Computed values

Hf₂Mo₃Si₄ in P2₁/c, (010) surface plane, 10.0 Å thick film by rev-vdW-DF2 → WF 4.12 eV
CaMgAuAl in C2/m, (110) surface plane, 8.1 Å thick film by HSE → WF 3.92 eV
BaYZn2Ge2 in P-3m1, (11-20) surface, 6.4 Å film by r²SCAN → WF 3.64 eV
CuP₄, (010) thin film, ≈7-Å-thick layer by DFT-LDA → WF 5.29 eV
ScZr₃In₃ in P6₃/m, (0001) surface plane, 7.3 Å thick film by r²SCAN+rVV10 → WF 4.13 eV
CuZrP₂ in P4/nmm, (100) surface plane, 5.3 Å thick film by HSE → WF 4.64 eV
Ta2W3 in R-3m, (11-20) surface, 9.0 Å film by r²SCAN+SOC → WF 4.79 eV
Sb₂CrS₆ in C2/m, 2D sheet, 2 ML by r²SCAN+rVV10 → WF 5.58 eV
ordered Ta₂W₀.₅Mo₂.₅ in P4/mmm, (110) surface plane, 9.0 Å thick film by GGA-PBEsol → WF 4.65 eV
Zr₃TiVN₅ in Imm2, (010) surface plane, 8.9 Å thick film by HSE (remark: not the ground state) → WF 2.22 eV
Ti₂NbPd₈ in C2/m, (001) surface plane, 12.0 Å thick film by mBEEF → WF 4.06 eV
Zr₃TaSe₈ in C2/m, 2D sheet, 1-layer-thick film by HSE06+D3(BJ) → WF 5.09 eV